Calculated properties

Calculations on B1 tantalum monocarbide (r2SCAN-relaxed structure) with r²SCAN + spin-orbit coupling yield a ρ₀ × λ, isotropic constant electron mean free path of 7.01 ×10⁻¹⁶ Ω m².

Calculations on the reaction Ge-O-H* + Hf(NMe2)4 → Ge-O-Hf(NMe2)3* + HNMe2 (next cycle's ligand exchange; following O-H* + GeCl4 → O-GeCl3* + HCl and then O-GeCl3* + H2O → O-GeCl2(OH)* + HCl and then O-GeCl2(OH)* + H2O → O-GeCl(OH)2* + HCl and then O-GeCl(OH)2* + H2O → O-Ge(OH)3* + HCl; the grafted Ge is bonded to one O of the surface) on alpha-cristobalite SiO$_{2}$ (101) surface, single silanol coverage 4.9 /nm² (1.63 nm² simulation cell) with r²SCAN+rVV10 (remark: this method missed its lab check on barriers; a barrierless path may exist; a lower path may exist; includes a rearrangement after desorption) yield a max(E$_{j}$ − E$_{i}$) over all states i and later states j of the reaction path, including the desorbed state of 0.26 eV.

Calculations on an O atom (bonded to 2 Si at 1.64 to 1.70 Å with an angle of 128°; 3.2 Å from the defect's centre; 1.4 Å into the amorphous SiO2 from the Si/SiO2 interface at the channel's upper face) at a Si dangling bond (backed by three Si) (charge -1; 0.4 Å into the Si from the Si/SiO2 interface at the channel's upper face) in a stack of HfO$_{2}$/SiO$_{2}$/Si(001) stack with La doping in the dielectric with PBEsol ΔSCF on HSE06 geometries (remark: atoms' shifts narrowly missed their lab check; one small model of the interface) yield an O 1s core-level shift relative to the mean binding energy inside the defect-free amorphous SiO$_{2}$ on the channel's upper face of -1.24 eV, an initial-state part of the O 1s shift (relative to the mean line inside the amorphous SiO2 on the channel's upper face without the defect) of -0.38 eV and a final-state (screening) part of the O 1s shift (relative to the mean line inside the amorphous SiO2 on the channel's upper face without the defect) of -0.86 eV.

With ωB97M-V/SMD//B3LYP-D4 with 12 explicit outer waters and a learned potential's vibrations, we obtain for the aqueous conversion of [Zr(HPO4)(H2PO4)(OH)(H2O)5] (dodecahedral, singlet, ligand bound by 2 phosphoryl O, protonated at phosphoryl O ×3) to [Zr(HPO4)(H2PO4)(OH)(H2O)3] (pentagonal bipyramidal, singlet, ligand bound by 3 phosphoryl O, protonated at phosphoryl O ×3) (balanced by liquid water; ligand, in any protonation state: phosphate) (remark: not checked against measurements; unsure by about 10 kJ/mol) a Gibbs energy change under standard-state conditions at 25 °C of 6.0 kJ mol⁻¹.

Calculations on the point defect Be$_{\mathrm{Ir}}$ in fcc iridium with PBEsol (remark: this method missed its lab check) yield a trace of the relaxation volume tensor of -3.6 Å^3, a strain derivative of the formation energy under tensile biaxial strain in the (111) plane of 131 meV/% and a strain derivative of the defect formation energy under uniaxial tension along [100] of 38 meV/%.

Calculations on the elementary step Si$_{2}$H$_{6}$_ad → 2 SiH$_{3}$_ad on Mo(110) with a Br precoverage of 3.6 × 10¹⁴ atoms/cm² (periodic surface cell of 1.12 square nanometres) with RPBE//rev-vdW-DF2 (remark: it may split as it lands; only an estimate, as no saddle converged; further bonds break past the saddle) yield an activation energy (E$_{a}$) relative to the adsorbed reactant state of 0.10 eV.

Calculations on the gas-phase reaction InMe2(NMe2) → InMe(NMe2) + Me with PBE0-D3(BJ) (remark: not checked against measurements) yield a bond dissociation enthalpy at 298 K of 259.6 kJ mol⁻¹ and an entropy of reaction at 298 K and 1 bar of 158 J/(mol K).

With HSE06 (partly with r²SCAN force constants) + T-matrix and Boltzmann transport, we obtain for the point defect Sb$_{\mathrm{Zn}}$ in indium gallium zinc oxide (R3m, rhombohedral) (orientationally averaged, ordered configuration, 1×10²⁰ cm⁻³ defects in the +3 charge state, without scattering by free carriers) (remark: the same calculation in r2SCAN missed its lab check on dopants that give free carriers; the defect's scattering is probably a little low; the real, disordered material conducts heat much less well) a phonon heat conductivity at a temperature of 200 K of 28.4 W/m-K, a phonon heat conductivity at a temperature of 400 K of 13.8 W/m-K and a phonon heat conductivity at a temperature of 600 K of 9.30 W/m-K.

Calculations on an ordered monolayer of the thiol C12H23F3S (R-SH → RS* + ½ H2, R = 12,12,12-trifluorododecyl) on clean Ru(0001) with optB88-vdW on rev-vdW-DF2 geometries (remark: this kind of calculation missed its lab check) yield a packing density with the lowest energy per molecule among 3.17, 3.97 and 4.54 of 3.17 molecules/nm².

Calculations on monoclinic (P21/c) ZrO2 with Sb on 18.8% of the cation sites and compensating vacancies on 4.69% of the O sites (stress-free, one quasi-random Zr26Sb6O61 cell) with PBEsol yield a mean static dielectric constant at fixed strain of 23.9, a minimum principal static dielectric constant (clamped, constant strain) of 20.3, a second-largest principal static permittivity at constant strain of 24.2 and a greatest principal value of the static relative permittivity tensor at zero strain change of 27.1.

Calculations on the etch step (*Si)3Si(NH2) + HF(g) → (*Si)2SiF(NH2) + *SiH (HF breaking the Si-Si back bond) on Si(111) with a monolayer of H (one on each outermost Si atom) (lateral cell size: 1.15 nm²) with transition-state theory on rev-vdW-DF2//r²SCAN+rVV10 (remark: r2SCAN+rVV10 missed its lab check on barriers) yield a decadic logarithm of the barrier-crossing frequency per vacant site in s⁻¹ from the gas at 1 Torr and 25 °C of -19.5, a decadic logarithm of the barrier-crossing frequency per vacant site in s⁻¹ from the gas at 1 Torr and 250 °C of -10.1, a decadic logarithm of the barrier-crossing frequency per vacant site in s⁻¹ from the gas at 1 Torr and 600 °C of -5.0, a log base 10 of the per-second reaction rate constant of the adsorbed species at 25 °C of -17.5, a log base 10 of the per-second reaction rate constant of the adsorbed species at 250 °C of -4.8 and a log base 10 of the per-second reaction rate constant of the adsorbed species at 600 °C of 2.1.

With HSE06 ΔSCF on r²SCAN geometries, we obtain for the point defect B$_{\mathrm{Al}}$ in w-aluminum nitride (charge 0, atom: N with 1 B at 1.68 Å and 3 Al at 1.93 to 1.94 Å, 1.7 Å from the defect) (remark: such values missed their lab check) a N 1s XPS chemical shift relative to the defect-free host of 0.25 eV.

Calculations on polar orthorhombic (Pca21) ZrO2 with Gd on 6.25% of the cation sites, Sc on 6.25% of the cation sites and compensating vacancies on 3.12% of the O sites (stress-free, one quasi-random Zr28Gd2Sc2O62 cell, single domain, axis 1 the long one and 3 along the polarization as counted from fluorite) with LDA (remark: not checked against measurements; a more distorted form of the stress-free polar phase is lower) yield an elastic modulus C11 of 346 GPa, an elastic modulus C22 of 378 GPa, an elastic modulus C33 of 384 GPa, an elastic modulus C23 of 137 GPa, an elastic modulus C13 of 134 GPa and an elastic modulus C12 of 160 GPa.

With r²SCAN+rVV10//rev-vdW-DF2, we obtain for atomic C adsorbate on the CoSi$_{2}$(111) surface with Si termination (remark: the same calculation in rev-vdW-DF2 missed its lab check; the surface itself rearranges) a formation energy w.r.t. CH$_{4}$(g) + H$_{2}$(g) of 3.01 eV.

With HSE06 on r²SCAN geometries, we obtain for a Zn atom (bonded to 4 O; 3.56 Å from the defect) at an O vacancy (charge 0; the missing O was bonded to 3 Ga; nearest metals Ga at 1.5 Å, Ga at 1.9 Å, Ga at 2.5 Å, Ga at 3.1 Å and Ga at 3.5 Å) in amorphous Ga-Zn oxide (Ga:Zn = 5:1) (remark: such values missed their lab check; a learned potential made the glass; the sign means little, as η is near 1) a ⁶⁷Zn NQCC (C_Q) of -25.0 MHz.

With harmonic transition-state theory on optB88-vdW//rev-vdW-DF2, we obtain for Ta(NH$_{3}$)Br$_{5}$(ads) → Ta(NH$_{2}$)Br$_{5}$(ads) + H(ads) on ε-TaN(10$\bar{1}$1) (N termination) (remark: the same calculation in rev-vdW-DF2 missed its lab check on barriers) a log10(k$_{1}$/s⁻¹), forward step, T = 200 °C of 10.6, a log10(k$_{1}$/s⁻¹), forward step, T = 300 °C of 10.9, a log10(k$_{1}$/s⁻¹), forward step, T = 400 °C of 11.2 and a 300 °C reverse rate constant per site at unit coverages, log10(k/s⁻¹) of -2.2.